Formula & Space group & System & Theory & Result & measured \\
\hline
trigonal SiGe & P$\bar{3}$m1 & +1.5% biaxial strain in the (0001) plane & r²SCAN & atomic volume 21.9 Å^3/atom & - \\
cubic LiLaPtSn & F$\bar{4}$3m & - & sX-LDA & calculated direct gap E$_{g}$,dir 0.899 eV & - \\
rhombohedral In$_{3}$GaAsSb$_{3}$ & R3m & - & r2SCAN+rVV10 & heat of formation -0.21 eV atom⁻¹ & - \\
tetragonal Ti$_{2}$Ag & I4/mmm & -2% uniaxial strain along [100] & r²SCAN & unit-cell parameter c 12.08 Å; mass per unit volume 6.639 g/cm³; average nearest-neighbor distance 2.820 Å; shortest Ti nearest-neighbour distance 2.789 Å; maximum first-shell bond length around titanium 2.924 Å; mean strain normal to the load axis 0.709 % & unstrained Ti2Ag (MoSi2 type (C11b), I4/mmm): c = 11.82 Å \\
orthorhombic Mg$_{2}$Zn$_{3}$O$_{5}$ & Imm2 & - & HSE & calculated direct gap E$_{g}$,dir 3.165 eV; direction-averaged hole mass m$_{h}$ (harmonic mean) 1.193 m_0 & Zn0.6Mg0.4O (alloy, wurtzite, P63mc): optical gap 4.35 eV (film, 298 K, direct-gap plot, excitonic edge, barrier layer, optical transmittance) \\
tetragonal Co$_{4}$Ni$_{2}$AlIn$_{5}$ & I4/mmm & - & r2SCAN-L & atomic volume 14.5 Å^3/atom & - \\
CoCuAl2 & P4/mmm & - & LDA & density of states within about 0.2 eV of the Fermi energy 0.507 states/eV per atom; mean carrier speed at the Fermi energy 4.844 10⁵ m/s & - \\
tetragonal Ca$_{2}$Mn$_{3}$As$_{2}$O$_{2}$ & I$\bar{4}$m2 & - & HISS & maximum local spin moment 4.443 μ_B & - \\